Computed values

CdHg3I3Br5 (Pmm2, No. 25) by DFT-LDA => energy of mixing from CdHg3I8 and CdHg3Br8 in the Pmm2 structure 7.034 meV/atom